DFT results

GaAlS$_{3}$ in Cm by SCAN → electron effective mass 0.56 electron masses
Pb2ScNbO6 in Amm2, +1.5% uniaxial strain along [100] by PBEsol (remark: doubtful) → electron effective mass 0.95 electron masses
Ga$_{6}$AlP$_{3}$As$_{4}$ in R3m, +3% uniaxial strain along [11-20] by r²SCAN → electron effective mass 0.20 electron masses
CsRbPdBr$_{5}$F in Imm2 by r²SCAN → electron effective mass 0.71 electron masses
Sc$_{4}$AlBN$_{6}$ in P3m1 by PBEsol → electron effective mass 0.39 electron masses
Na$_{2}$TaNbO$_{6}$ in R3 by RPBE → electron effective mass 0.73 electron masses
Sc$_{3}$Al$_{2}$N$_{5}$ in C2/m by LDA → electron effective mass 0.31 electron masses
Na$_{3}$BiSe$_{3}$ in P2$_{1}$3, at 0.5 GPa by PBE+D3(BJ) → electron effective mass 0.87 electron masses
In$_{2}$SeS in P$\bar{6}$m2 by LDA → electron effective mass 0.08 electron masses
WMoO$_{6}$ in Amm2, +1.5% uniaxial strain along [010] by r²SCAN → electron effective mass 0.49 electron masses
SnSi4C5 in R3m, +2% biaxial strain in the (10-10) plane, other dimensions held by GFN1-xTB (tight binding) (remark: doubtful) → electron effective mass 0.48 electron masses
Cd2BiTaO6 in R-3 by LAK → electron effective mass 0.48 electron masses